First-principles data

compound, symmetry, case, method, remark, result
monoclinic P21/c HfO2, -, "clamped to the polar phase's (111) plane at -1% biaxial strain, in its own lowest orientation", r2SCAN, not checked against measurements; the monoclinic phase is strongly distorted, calculated band gap 5.1 eV
bare W(110) surface, -, "reaction Hf(MeCp)2Me(OMe) → C14H19HfO* + H* (by C-H scission; Hf(MeCp)2Me(OMe) = methoxo(methyl)bis(methylcyclopentadienyl)hafnium), 1.13 nm² cell, gas at 10 Pa", transition-state theory on rev-vdW-DF2//r2SCAN+rVV10, this method missed its lab check on sticking probabilities; crowded by its periodic images; the adsorbed molecule has a nearly broken bond; with estimated vibrations, Arrhenius activation energy of the reaction from the adsorbed state (250 °C) 0.09 eV; log10 of the rate constant of the reaction from the adsorbed state in s⁻¹ (250 °C) 12.6
wurtzite-type GaN doped with zinc on 8.33% of the cation sites and oxygen on 8.33% of the anion sites, -, "stress-free, one quasi-random Ga44Zn4N44O4 cell", r2SCAN+rVV10, not checked against measurements, static permittivity perpendicular to c (at fixed strain) 9.64; static permittivity along c (at fixed strain) 10.67
dissociation of AsS⁺ into As and S⁺ in the gas phase, -, -, ωB97M-V//ωB97X-D3(BJ), not checked against measurements, dissociation energy at 0 K 6.51 eV
GaN (P63mc) with Si on 2.08% of the Ga sites (9.2×10²⁰ cm⁻³), -, "periodic array of neutral dopants, at the undoped r2SCAN lattice, no spin-orbit coupling", LAK on r2SCAN geometries, not checked against measurements, "dopant scattering potential for electrons (rms matrix element times cell volume, between states 0.61 Å⁻¹ apart and 1.21 eV from the band edge) 23 eV Å³"
amorphous In-Zn oxide (In:Zn = 1:1), -, "In atom (bonded to 4 O at 2.07 to 2.11 Å), defect-free, quenched sample 2", r2SCAN with semicore states, "such values missed their lab check, which had only other elements; a learned potential made the glass", quadrupole coupling C_Q of ¹¹⁵In 265 MHz
amorphous In-Ga-Zn oxide (In:Ga:Zn = 2:1:1), -, "Ga atom (bonded to 4 O; 3.91 Å from the defect) at an O vacancy holding two H (charge +2; as one H on metal and a hydroxyl; the missing O was bonded to 4 In; nearest metals In at 2.0 Å, In at 2.3 Å, In at 2.4 Å, In at 2.7 Å and In at 3.6 Å)", r2SCAN, such values missed their lab check; a learned potential made the glass, quadrupole coupling C_Q of ⁷¹Ga 21.3 MHz; field-gradient asymmetry η 0.06
CH2NC(CH3)NC* + O* → CHNC(CH3)NC* + OH* on Ir(111), -, -, RPBE//rev-vdW-DF2, not checked against measurements, reaction energy (each species adsorbed separately) 0.09 eV
one Sr atom on free-standing pristine graphene, -, -, HSE06+rVV10 on r2SCAN+rVV10 geometries, not checked against measurements; assumes that the spin changes freely, barrier to pass through the sheet from where it lands 13.82 eV
SiH(NMe2)3 adsorbed on bare AlN(10-10), -, "coverage 1.08 per nm², reacted: split into SiC4H13N2 (on Al and N) and C2H6N (on Al), 1 Si-N bond opened", HSE06-D3//r2SCAN+rVV10, not checked against measurements; other products may be lower, reactive adsorption energy from the gas (negative if exothermic) -4.48 eV
"surface of dried amorphous SiO2, with exposed Si atoms under strain and 1.4 free OH per square nanometre", -, "Si atom (bonded to O and 3 C) of intact adsorbed SiMe3(OEt), coverage 0.69 per nm²", r2SCAN ΔSCF on r2SCAN+rVV10 geometries, "not checked against measurements; one small patch, and a learned potential made the glass; the surface is metastable, as it has a lower form", core-level Si 2p3/2 binding-energy shift (relative to Si bonded to O and 3 C in gaseous SiMe3(OEt)) 1.29 eV; initial-state part of the Si 2p3/2 shift (relative to Si bonded to O and 3 C in gaseous SiMe3(OEt)) 1.94 eV; final-state (screening) part of the Si 2p3/2 shift (relative to Si bonded to O and 3 C in gaseous SiMe3(OEt)) -0.65 eV
"a-SiBCN (8 at.% H, Si28B24N54C8H10 supercell)", -, "reaction Si-C + H2O → Si-OH + H-C of one molecule with one Si-C bond, at one 1.82 Å bond picked for a low transition state, with the attacked Si bonded to 3 N and 1 C, and the leaving C to 1 B and 2 Si at angles of 106° and 133° to the bond", r2SCAN on r2SCAN+rVV10 geometries, the same calculation in r2SCAN+rVV10 missed its lab check on reaction energies; the glass is a bond-switching model; other bonds change too; this glass's gap and easiest reactions may be those of defects; the attacked bond doesn't fully break; counted from a lower form of the glass, "reaction energy (from the free gas and the empty glass, negative if favourable) -0.68 eV"
β-Ga2O3, -, "vacancy-N pair (V_{Ga}–N_{O}), charge -1, spin 1/2, on the Ga site with 4 O at a mean 1.84 Å and the O site with 3 Ga at a mean 1.87 Å, about C1 symmetry, nucleus: Ga with 5 O at 1.89 to 2.05 Å, 3.69 Å from the atom with the most spin", DD-PBE0 on HSE06 geometries, this charge is never the stable one; the isotropic part lacks core polarization, isotropic ⁶⁹Ga hyperfine coupling a 9.77 MHz; axial ⁶⁹Ga hyperfine coupling b (A∥ = a + 2b) 1.88 MHz
amorphous Ga-Zn oxide (Ga:Zn = 5:1), -, "Ga atom (bonded to 4 O; 2.48 Å from the defect) at an O vacancy holding one H (charge +1; as H on metal; the missing O was bonded to 3 Ga; nearest metals Ga at 2.0 Å, Ga at 2.4 Å, Ga at 2.5 Å, Ga at 3.1 Å and Zn at 3.5 Å)", HSE06 on r2SCAN geometries, such values missed their lab check; a learned potential made the glass, quadrupole coupling C_Q of ⁷¹Ga -28.0 MHz
gas-phase reaction SeHI → SeH + I, -, -, PBE0-D3(BJ), spin-orbit coupling is treated only roughly, bond dissociation enthalpy at 298 K 174.0 kJ/mol; reaction entropy at 298 K and 1 bar 103 J/(mol K)
Al3Ir, P63/mmc, -, HSE06, not checked against measurements; the lattice has imaginary phonons at 295 K in one or more functionals, Fermi surface area summed over both spins 10.6 Å⁻²; mean Fermi velocity 7.15 ×10⁵ m/s; density of states at the Fermi level 0.201 states/(eV atom)